First-principles data

ZnCu2PdY4(11-20) (space group R-3m), t_film = 4.9 Å / GGA-PBEsol / work function 3.17 eV
IrTiO4(110) (space group I4_1md), t_film = 6.9 Å / GGA-PBEsol / work function 6.44 eV
Sn4Co(001) (space group I4_1/acd), t_film = 17.3 Å / LDA / work function 4.71 eV
AuCu3-type In3Yb(111), t_film = 13.2 Å / r²SCAN / work function 3.86 eV
V2Ga2O7(010) (space group C2/m), t_film = 4.3 Å / r2SCAN+rVV10 / work function 4.64 eV
La4GeSb, thin (001)-oriented layer, approximately 9 Å thick, indexed in the ordered unit cell, with As on the outermost Sb sites / LDA / work function 3.48 eV
AlZn(110) (space group P4/mmm), t_film = 6.0 Å / GGA-PBEsol / work function 4.50 eV
SrPtAs, (11-20) film, about 11 Å thick (on the ordered crystal's own axes), with Ba for the outermost Sr / LDA / work function 3.53 eV
PtTa2S2Se4 (space group C2/m), sheet, 2 layers / LDA / work function 5.48 eV
TaZrC2(100) (space group P4/nmm), t_film = 6.4 Å / HSE / work function 3.57 eV
SnGaMn(001) (space group I4/mmm), t_film = 12.2 Å / GGA-PBEsol / work function 4.69 eV
CuAgYLa(110) (space group F-43m), t_film = 12.7 Å / MS-PBEl / work function 2.83 eV